R3m-phase InGaZnO$_{4}$ doped on the In site at Si/(Si + In) = 11.1 at.% (1.4×10²¹ Si atoms/cm³), crystal with Ga and Zn in separate layers, periodic array of neutral dopants, at the undoped r2SCAN lattice, no spin-orbit coupling by TASK on r²SCAN geometries (remark: not checked against measurements) => E$_{F}$ − E$_{CBM}$ of the pure host at equal electron concentration with a homogeneous compensating background charge 1.262 eV
rutile stannic oxide, Ag substitutional on Sn, in its lowest form at each charge by HSE (remark: the supercell may bias an open shell's anisotropy; not checked against measurements) => strain derivative of the defect formation energy, dE_f/dε, for biaxial tension in the (001) plane, q = -1, E$_{F}$ at the VBM -53 meV/%, dE_f/dε (uniaxial stress ∥ [100], tensile ε > 0, q = -1, E$_{F}$ = E$_{VBM}$) -11 meV/%
a shorted capacitor of tetragonal (P4mm) PbTiO3 (001) between VO2-ended SrVO3(001) electrodes, 17 cation planes thick, ending in PbO, cubic perovskite SrVO3 strained to fit the film, abrupt single-domain model, at the interface that the polarization points away from by r²SCAN+rVV10 (remark: not checked against measurements) => interfacial Pb–Sr contact density (Pb in the film, Sr in the electrode) 6.6 per nm², min. contact length (film Pb to electrode Sr) 3.99 Å, average length of interfacial contacts between Pb atoms of the film and Sr atoms of the electrode 3.99 Å
Hf$_{0.5}$Zr$_{0.5}$O$_{2}$:Cr (6.25 cat%) in the monoclinic P21/c phase with compensating V_O on 1.56% of sites, stress-free, one quasi-random Hf15Zr15Cr2O63 cell by r²SCAN+rVV10 => effective coordination of Cr atoms 5.3, d$_{mean}$(Cr), bond length 1.999 Å, effective coordination of Hf atoms 6.7, d$_{mean}$(Hf), bond length 2.124 Å, effective coordination of Zr atoms 6.6, d$_{mean}$(Zr), bond length 2.132 Å
ruthenium (10-11) surface with adsorbed Al(CH$_{3}$), 0.93 nm² cell by rev-vdW-DF2 => surface work function at 9.7 adsorbates/nm² 4.75 eV, q$_{Bader}$ per adsorbate (average, 9.7 nm⁻²) 1.12 e, surface work function at 10.8 adsorbates/nm² 4.80 eV, q$_{Bader}$ per adsorbate (average, 10.8 nm⁻²) 1.14 e
gas-phase reaction Si(NMe2)3(dmp) → Si(NMe2)3 + dmp, dmp: 3-dimethylaminopropyl by a collision-limit estimate on r²SCAN-D4//PBE0-D3(BJ) (remark: not checked against measurements) => common logarithm of an upper bound on the high-pressure-limit rate constant in s⁻¹ at 200 °C -15.1, common logarithm of an upper bound on the high-pressure-limit rate constant in s⁻¹ at 300 °C -8.6, common logarithm of an upper bound on the high-pressure-limit rate constant in s⁻¹ at 400 °C -4.1
gas-phase silylation Ti(N(CH3)2)2Cl2 + SiH4 → Ti(N(CH3)2)2(SiH3)Cl + HCl by transition-state theory with Eckart tunneling on PBE0-D3(BJ)//ωB97X-D3(BJ) (remark: not checked against measurements) => log10 k at 100 °C (high-pressure limit, k in cm³ molecule⁻¹ s⁻¹) -38.3, log10 k at 200 °C (high-pressure limit, k in cm³ molecule⁻¹ s⁻¹) -33.1, log10 k at 300 °C (high-pressure limit, k in cm³ molecule⁻¹ s⁻¹) -29.6, log10 k at 400 °C (high-pressure limit, k in cm³ molecule⁻¹ s⁻¹) -27.1
gaseous SiMe2(NEt2), name: (diethylamido)dimethylsilicon by ωB97X-D3(BJ) => r(Si-C) (center to ligand) 1.885 Å, Si–N separation 1.732 Å, bond angle ∠(C–Si–C) 110 degrees, θ(C–Si–N) 109 degrees
gas-phase DEA reaction e⁻ + WH → W + H⁻ by CCSD(T)//ωB97X-D3(BJ) (remark: not checked against measurements; a ground state's spin is unsure) => 0 K thermochemical limit for the reaction 2.08 eV
breakup of the free negative ion SbClBr⁻ into SbBr and Cl⁻ fragments by ωB97M-V//ωB97X-D3(BJ) (remark: not checked against measurements; a ground state's spin is unsure) => dissociation energy (T = 0 K) 1.49 eV
isolated neutral I–Ba atom pair, lowest electronic state found, relative to the separate atoms by scalar-relativistic LDA (remark: not checked against measurements) => potential energy of interaction with the atoms 0.8 Å apart 798.3 eV, potential energy of interaction with the atoms 0.9 Å apart 515.9 eV, potential energy of interaction with the atoms 1 Å apart 340.3 eV, potential energy of interaction with the atoms 1.1 Å apart 232.4 eV, potential energy of interaction with the atoms 1.2 Å apart 162.8 eV, potential energy of interaction with the atoms 1.3 Å apart 115.8 eV
diamond-cubic Ge (Fd-3m), N on Ge's site, net spin 1 μB at charge 0 and 0 μB at charge -1, in a metastable form at charge 0 by DD-r²SCAN (remark: from an extrapolated curve; such barriers missed their lab check, and real ones can be far lower) => classical barrier for hole capture at charge state -1 (configuration-coordinate diagram) 0.00 eV, non-radiative hole-capture barrier by Marcus theory, starting from charge state -1 0.00 eV
Sr-doped 180° (100) domain wall (Sr on the Hf site) in the polar orthorhombic Pca2_1 phase of HfO$_{2}$, with the tetragonal pattern reversed and the polar layers in register, charge -2, defect at (0, 0, 0) of the non-polar parent's cell, one defect per 51 Å² of wall by PBEsol on r²SCAN+rVV10 geometries (remark: not checked against measurements; uncorrected for its images' field, which can attract the wall) => defect binding energy at the domain wall, where positive values favour binding 0.305 eV, defect energy offset between the two domains, magnitude 0.003 eV
R-type 2L-WSe$_{2}$ in a sliding-induced stacking transition from AbA BcB to AbA CaC, at +1% biaxial strain, sites lettered from the bottom, anions in capitals by r²SCAN+rVV10 (remark: not checked against measurements) => maximum interlayer shear stress 413 MPa, monolayer (1L) 2D stiffness C11 123.1 N/m, monolayer (1L) 2D stiffness C12 24.7 N/m
a-InGaZnO (In:Ga:Zn = 1:3:2), Zn atom (bonded to 4 O at 1.92 to 2.06 Å), defect-free, quenched sample 4 by LAK on r²SCAN geometries (remark: such values missed their lab check; a learned potential made the glass) => QCC C_Q for Zn-67 11.0 MHz
the reaction CH3OH* → CH2OH* + H* on Si-terminated C54-TiSi2(111) by RPBE//rev-vdW-DF2 (remark: not checked against measurements) => energy change of the surface reaction, each species adsorbed on its own 0.31 eV
CHNH adsorbed on Al/Rh-terminated RhAl(110) by RPBE//rev-vdW-DF2 (remark: the same calculation in rev-vdW-DF2 missed its lab check) => formation energy relative to CH$_{4}$(g), NH$_{3}$(g) and H$_{2}$(g) 2.06 eV
the gas-phase abstraction MoF6 + H → MoF5 + HF by transition-state theory with Eckart tunneling on PBE0-D3(BJ)//ωB97X-D3(BJ) (remark: not checked against measurements) => log10 k at 100 °C (high-pressure limit, k in cm³ molecule⁻¹ s⁻¹) -12.3, log10 k at 200 °C (high-pressure limit, k in cm³ molecule⁻¹ s⁻¹) -11.8, log10 k at 300 °C (high-pressure limit, k in cm³ molecule⁻¹ s⁻¹) -11.3, log10 k at 400 °C (high-pressure limit, k in cm³ molecule⁻¹ s⁻¹) -11.0
clean Si(001)-2×1 with a single Sn atom at the nearest non-bonded equivalent surface site, reaction SiH3CH3(g) → SiH2CH3* + H* (dissociative adsorption) at the two atoms of one dimer (bare Si and bare Si), 2.36 nm² cell by RPBE//r²SCAN+rVV10 (remark: r2SCAN+rVV10 missed its lab check on barriers) => E$_{a}$ (relative to the adsorbed state) 0.39 eV, E$_{TS}$ − E(separated reactants) 0.34 eV, activation energy for the back reaction 1.94 eV
hydroxyl-covered monoclinic HfO$_{2}$(-111) with OH densities of 2.3 nm⁻² (terminal) and 2.3 nm⁻² (bridging), C atom (bonded to 3 H and C; one of 2 alike) of intact adsorbed Hf(MeCp)2Me(OMe), coverage 0.76 per nm² by PBEsol ΔSCF on r²SCAN+rVV10 geometries (remark: not checked against measurements) => core-level C 1s binding-energy shift (relative to C bonded to 3 H and C in gaseous Hf(MeCp)2Me(OMe)) -0.72 eV
N on O's site in amorphous Ga-Zn oxide (Ga:Zn = 5:1), at an O site originally bonded to Ga at 1.85 Å, Ga at 1.85 Å, Ga at 1.89 Å, Fermi level at the conduction band minimum, against ½N2 and ½O2 by HSE (remark: a learned potential made the glass; not checked against measurements, and a related check on crystals missed; one site in one model) => formation energy in charge state +1 5.41 eV, formation energy in charge state -1 2.94 eV
a-InGaZnO (In:Ga:Zn = 2:1:2), Zn atom (bonded to 4 O at 1.93 to 2.10 Å), defect-free, quenched sample 2 by HSE06 on r²SCAN geometries (remark: such values missed their lab check; a learned potential made the glass) => QCC C_Q for Zn-67 -17.5 MHz
otherwise H-covered 4H-SiC(0001) with bilayer steps, reaction BH2* → BH* + H* (decomposition of an adsorbed fragment; the group's H moves to a surface C atom that is two bonds from its site) at two neighbouring atoms of a step's edge (C-BH2 and bare C), 2.62 nm² cell by r²SCAN+rVV10 => d(H–C) at the TS (bond formed) 1.48 Å, TS bond length of the B–H bond that is cleaved 1.51 Å, lower bound on the imaginary vibrational wavenumber of the transition state 1453 cm⁻¹
a-InGaZnO (In:Ga:Zn = 5:1:3), Zn atom (with a share of the trapped electrons; neighbours O at 1.95, 1.98 and 2.11 Å; nearest metal Ga at 2.38 Å; 1.71 Å from the defect) at an O vacancy (charge 0; the missing O was bonded to 2 In, 1 Ga and 1 Zn; nearest metals Ga at 1.7 Å, Zn at 1.7 Å, In at 2.5 Å, In at 3.0 Å and Ga at 3.5 Å) by LAK on r²SCAN geometries (remark: such values missed their lab check; a learned potential made the glass) => QCC C_Q for Zn-67 20.4 MHz, electric field gradient asymmetry parameter 0.43
freestanding (112)-oriented tetragonal ZrO$_{2}$ (P42/nmc) thin film with a thickness of 8 cation layers, indexed on a 3.6 × 3.6 × 5.2 Å cell, with 3 H2O taken up on each face per 37 Å² cell by r²SCAN+rVV10 (remark: not checked against measurements; it may have no barrier to the lower form; only metastable) => mean cation–O bond length for 3-coordinate O at the surface 2.08 Å, ⟨q$_{Bader}$⟩ of surface O_3c -1.32 e, average metal–OH bond length of surface μ_1-OH 2.02 Å, average Bader charge of surface OH bonded to 1 cation -0.67 e, mean bond distance from surface OH to its 2 neighbouring cations 2.20 Å, average Bader charge on surface OH groups coordinated to 2 metal atoms -0.70 e
beryllium-doped anatase TiO$_{2}$ (16 f.u. cell, 1 Ti → Be, 1 additional Be inserted interstitially), lowest arrangement found, stress-free, space group P1 by HSE06 on r²SCAN+rVV10 geometries (remark: not checked against measurements) => calculated electronic band gap 3.81 eV
CH2NH adsorbed on Si-terminated TiSi(210) (axes b < c < a) by RPBE//rev-vdW-DF2 (remark: the same calculation in rev-vdW-DF2 missed its lab check) => E$_{ad}$ (negative = bound) -0.77 eV, formation energy relative to CH$_{4}$(g), NH$_{3}$(g) and H$_{2}$(g) 1.69 eV
the gas-phase dissociative ionization e⁻ + Ga(OH) → Ga + OH⁺ + 2 e⁻ by B2GP-PLYP-D3(BJ)//ωB97X-D3(BJ) (remark: not checked against measurements) => 0 K thermochemical limit for the reaction 17.63 eV
a-InGaZnO (In:Ga:Zn = 3:1:1), O atom (bonded to 3 In and 1 Zn at 2.03 to 2.27 Å), defect-free, quenched sample 3 by r²SCAN (remark: such values missed their lab check; a learned potential made the glass) => C_Q (e²qQ/h) of ¹⁷O 3.26 MHz, electric field gradient asymmetry parameter 0.61
gaseous B(CH2SiMe3)Cl2, name: dichloro(trimethylsilylmethyl)borane by ωB97M-V//ωB97X-D3(BJ) => vertical ionisation energy (VIE) 10.42 eV, adiabatic ionization energy 9.50 eV
an isolated pair of neutral Sc and Pd atoms, lowest electronic state found, relative to the separate atoms by scalar-relativistic r²SCAN (remark: not checked against measurements) => potential energy of interaction with the atoms 0.6 Å apart 952.8 eV, potential energy of interaction with the atoms 0.7 Å apart 539.3 eV, potential energy of interaction with the atoms 0.8 Å apart 309.1 eV, potential energy of interaction with the atoms 0.9 Å apart 183.1 eV, potential energy of interaction with the atoms 1 Å apart 111.3 eV, potential energy of interaction with the atoms 1.1 Å apart 68.19 eV
clean anatase TiO$_{2}$ (101) slab, etch step *TiCl + HCl(g) → *TiCl-Cl + H (on 1 O) (HCl splitting its H-Cl bond; once the site has reacted with 1 HCl), 1.16 nm² cell by rev-vdW-DF2//r²SCAN+rVV10 (remark: not checked against measurements; a higher saddle may lie on the way; other bonds change too; the product isn't quite the equation's; the saddle covers only a later part of the step; the saddle covers only part of the step) => energy barrier for the back reaction 0.44 eV